Simulation summary

rev-vdW-DF2 run on the reaction CH3CN* → CH2CN* + H* on Ni/Si-terminated NiSi(010) (axes b < a < c) (remark: not checked against measurements) finished: reaction energy (each species adsorbed separately) = 0.14 eV
DFT-PBEsol run on single adsorbed nickel atom on (111)-oriented platinum strained 1.5% in biaxial tension finished: distance to the nearest Pt atom (at the easiest hop's saddle) = 2.33 Å, height above the clean surface's outermost atom (at the easiest hop's saddle) = 1.66 Å, Bader charge (at the easiest hop's saddle) = 0.35 e, magnitude of its Hirshfeld spin moment (at the easiest hop's saddle) = 0.78 μB
r2SCAN ΔSCF run on amorphous In-Ga-O with In:Ga = 3:1, In atom (with a share of the trapped electrons; neighbours O at 2.06, 2.12, 2.18 and 2.38 Å; nearest metal In at 2.71 Å; 3.91 Å from the defect) at interstitial H (charge -1; as a hydroxyl; nearest metals In at 2.4 Å, Ga at 2.6 Å, In at 2.6 Å, In at 2.7 Å and In at 2.8 Å) (remark: not checked against measurements; a learned potential made the glass; it may ionize in a larger cell; metals trap two of the electrons, and in HSE06 such forms are almost never as stable as charge +1; without the cell's charged background, about 0.2 eV higher per unit of positive charge) finished: core-level In 3d binding-energy shift (relative to its element's mean in the defect-free film) = -0.85 eV
r2SCAN+rVV10 on rev-vdW-DF2 geometries run on bare GaN(10-10), ordered monolayer of the phosphonic acid C11H23O3P (R-PO(OH)2 → RPO3H* + H*, R = undec-10-enyl, H* on a surface anion) (remark: this kind of calculation missed its lab check; at one density or more, protons moved, so the layer isn't quite the equation's product) finished: packing density with the lowest energy per molecule (out of 2.43, 3.04 and 4.06) = 3.04 molecules/nm²
r2SCAN on HSE06 geometries run on beta-Si3N4, C_Si-Ti_Si complex, charge -1, spin 1/2, about Cs symmetry, nucleus: C with 3 N at 1.34 to 1.41 Å, part of the defect, 2.92 Å from the atom with the most spin (remark: in a test radical the isotropic part was over 25% off the all-electron value) finished: isotropic ¹³C hyperfine coupling a = 29.9 MHz, axial ¹³C hyperfine coupling b (A∥ = a + 2b) = 1.46 MHz
DFT-r2SCAN run on yttrium-doped HfO2, antipolar orthorhombic phase (Pbca), 6.25% of cation sites doped, 1.56% of oxygen sites vacant as compensation, lattice-matched to the polar phase's (001) plane under 0% biaxial strain, own minimum-energy orientation, cation disorder from a single Hf30Y2O63 SQS (remark: not checked against measurements) finished: shortest edge of the pseudocubic cell = 5.046 Å, middle edge of the pseudocubic cell = 5.077 Å, longest edge of the pseudocubic cell = 5.261 Å
r2SCAN+rVV10 run on Ni_Pt–V_Se complex in free-standing monolayer 1T-PtSe2 (remark: such values missed their lab check) finished: transition level above valence band (+1/0) = 0.07 eV, transition level below conduction band (+1/0) = 1.50 eV, transition level relative to the vacuum level (+1/0) = -5.88 eV, transition level above valence band (0/-1) = 1.17 eV, transition level below conduction band (0/-1) = 0.40 eV, transition level relative to the vacuum level (0/-1) = -4.78 eV
DFT-PBEsol run on Sc diffusion along the coincidence interface of Rh(111) with Ti-terminated TiN(111), matched at 16:13 surface cells, rotated by 13.9°, TiN strained by -0.4% and -0.4% (remark: the same calculation in r2SCAN missed its lab check; an idealized interface; metastable, as the host can rebuild around the defect) finished: migration barrier of the pair of substitutional Sc and a vacancy on Rh sites (along [-101]) = 2.08 eV, migration barrier of the pair of substitutional Sc and a vacancy on Rh sites (along [1-21]) = 2.08 eV
ωB97M-V/SMD//B3LYP-D4 run on Si-N bond breaking by HF(aq) plus H3O⁺(aq) in SiBN modeled as a SiF3-NHBH2 cluster, microsolvated by 3 additional H2O, c(preassociated etchant) = 1 mol/L, associative path (remark: this method missed its lab check) finished: electronic energy of the product complex relative to the separated reactants = -106.8 kJ/mol
r2SCAN on HSE06 geometries run on ordered Hf0.5Zr0.5O2 in Pc, no. 7, Ti_Hf-H_i complex, polar orthorhombic phase, Hf and Zr in alternate (001) planes, charge -3, spin 1, about C1 symmetry, nucleus: Hf with 7 O at 2.04 to 2.28 Å, 3.53 Å from the atom with the most spin (remark: hardly checked against measurements for such a metal; the isotropic part lacks core polarization) finished: isotropic ¹⁷⁷Hf hyperfine coupling a = 2.18 MHz, axial ¹⁷⁷Hf hyperfine coupling b (A∥ = a + 2b) = 0.14 MHz
HISS run on V_O near the SiO2/Al0.25Ga0.75N interface on the polar faces of Al0.25Ga0.75N, 1.4 Å into amorphous SiO2 from interface 1 (metal-polar Al0.25Ga0.75N(0001)/SiO2), site bonded to 1 Ga and 2 Si (remark: one site in one model; includes a wider rearrangement of the stack; not converged with the cell's size; the same calculation in HSE06 missed its lab check) finished: effective correlation energy U (charge -1) = -0.77 eV
DFT-HSE06 run on BiSbTe3 in P2/m, no. 10, Se_Te defect, ordered-alloy host, Wyckoff position 1e, coordinated by 2 Sb and 4 Bi (mean bond length 3.23 Å), elemental reservoirs (remark: an unsure finite-size correction; not checked against measurements) finished: formation energy with Fermi level in mid gap = -0.21 eV, most stable charge with Fermi level in mid gap = 0.00 e, formation energy with Fermi level at valence band top (charge 0) = -0.21 eV
rev-vdW-DF2 run on sublimation Bi2(Et)4(s) → Bi2(Et)4(g), molecular crystal in the P21/c structure, primitive cell of 2 formula units (remark: this method missed its lab check on differences between like compounds; probably too high, as the crystal has no thermal expansion or disorder) finished: sublimation entropy at 298 K and 1 bar = 243 J/(mol K)
LAK on r2SCAN geometries run on a-In–Ga–Zn–O with cation ratio In:Ga:Zn = 1:4:1, O atom (neighbours Ga at 1.93 Å (which has 4 O), Ga at 1.94 Å (4 O), In at 2.33 Å (5 O), In at 2.41 Å (5 O); 2.8 Å from the defect) at an O vacancy (charge +2; the missing O was bonded to 3 Ga; nearest metals Ga at 1.7 Å, Ga at 2.3 Å, Ga at 2.3 Å, Ga at 3.4 Å and Ga at 3.6 Å) (remark: such values missed their lab check; a learned potential made the glass; the sign means little, as η is near 1) finished: quadrupole coupling C_Q of ¹⁷O = -2.03 MHz, field-gradient asymmetry η = 0.84
rev-vdW-DF2 run on penetration of atomic hydrogen into the silicon-terminated (021) surface of ZrSi2, axes c < a < b, 1.6 H atoms/nm², from its most stable site up to 2.58 Å deep to that 2.58 to 5.16 Å deep (remark: not checked against measurements) finished: overall barrier (without zero-point energy) = 0.53 eV, zero-point correction to the barrier = -0.03 eV, rate prefactor (300 °C) = 8.7e+12 s⁻¹
a mean-field microkinetic model on r2SCAN+rVV10//rev-vdW-DF2 (worse than guessing on published processes) run on thermal ALD of CuAl on Al/Cu-terminated η2-CuAl(001) (axes b < c < a) from Cu(P(CH3)3)(acac), then Al(N(CH3)2)3, then H2, doses: 10 Pa for 2 s then 100 Pa for 10 s then 100 Pa for 10 s, with 5 s purges, acac: acetylacetonate (remark: this model missed its lab check; growth from the precursor alone may be false; the model has no sink for the precursor's carbon, so any that stays limits growth; saturation is unsure, as dense layers rebuild the surface; no growth of CuAl, with solid Al2O3 favoured; that may be false, as this functional puts deposition too far uphill; not yet steady) finished: net Al growth per cycle (100 °C) = 0.00 atoms/nm², net Cu growth per cycle (100 °C) = 0.071 atoms/nm²